Calculated properties

the unimolecular decomposition of isolated Y(SH)⁺ to SH and Y⁺ was studied in ωB97M-V//ωB97X-D3(BJ) (remark: not checked against measurements; a ground state's spin is unsure; spin-contaminated), where its E_diss at 0 K equals 3.63 eV.
Within r2SCAN ΔSCF on r2SCAN+rVV10 geometries, a surface O atom (bonded to H and 2 Ga, and to Hf of the adsorbate; donating an H bond to O; 1.8 Å below the adsorbate-free surface's top heavy atom) beside the adsorbed product of the step O-H* + Hf(NMe2)4 → O-Hf(NMe2)3* + HNMe2 on hydroxyl-covered β-Ga2O3(010) slab with 5.8 terminal and 5.8 bridging OH per nm² of surface (adsorbed at an areal density of 0.73/nm²) (remark: its lab check passed, but had no case like this; the product may have lower forms) is found to have an O 1s BE (vs. E_vac of the adsorbate-free surface, one-point calibration to experiment) of 537.29 eV, an O 1s BE shift from the substrate signal of 1.55 eV, an O 1s XPS shift due to initial-state effects, measured from the substrate's own peak of 1.07 eV and a screening component of the substrate-referenced oxygen 1s binding-energy shift of 0.48 eV.
Ni(CO)4 on the bare NiAl(110) surface (coverage 1.08 per nm², reacted: split into NiC3O3 (on Al and Ni) and CO (on Ni), 1 Ni-C bond opened) was studied in vdW-DF2 (remark: the same calculation in r2SCAN+rVV10 missed its lab check; other products may be lower), where its reactive adsorption energy from the gas (negative if exothermic) equals -0.82 eV.
Within RPBE-D3//r2SCAN+rVV10, B2H6 adsorbate on Si(111) with a complete Si–CH3 termination layer (intact molecule, surface coverage 0.87 nm^-2) (remark: not checked against measurements) is found to have a ΔE_ads (negative means binding) of -0.19 eV.
the Si(OSiH3)3-CH3 + H2O2 reaction in water (Si–C bond oxidation, low-k OSG cluster model) (with 3 extra water molecules treated explicitly, 1 mol L⁻¹ etchant, oxidation via a multistep mechanism) was studied in r2SCAN-D4/SMD//B3LYP-D4 (remark: this method missed its lab check), where its activation free energy at 25 °C (largest rise from the reactants or any earlier minimum) equals 122.7 kJ mol⁻¹ and its log10(k_Eyring/s⁻¹) per bond at 25 °C with 1 mol/L etchant equals -8.7.
Within PBE0-D3(BJ)//ωB97X-D3(BJ), the gas-phase dissociative electron attachment e⁻ + Ta(NtBu)(NMe2)2 → Ta(NtBu)(NMe2) + NMe2⁻ (remark: not checked against measurements) is found to have a minimum energy thermochemically required for the reaction at 0 K of 3.54 eV.
Within r2SCAN+rVV10//rev-vdW-DF2, AlH3 adsorbed on Al-terminated γ-TiAl(110) (remark: the same calculation in rev-vdW-DF2 missed its lab check on binding energies; the slab's lower magnetic state isn't used) is found to have a harmonic ΔG_ads at 200 °C, 10 Pa of -1.08 eV, a harmonic ΔG_ads at 300 °C, 10 Pa of -0.84 eV and a harmonic ΔG_ads at 400 °C, 10 Pa of -0.60 eV.
Within r2SCAN+rVV10, an As atom occupying an In lattice site in zinc-blende InSb is found to have a Bader charge of the As atom in charge state +2 of -0.29 e, a Bader charge of the As atom in charge state +1 of -0.20 e and a Bader charge of the As atom in charge state 0 of -0.13 e.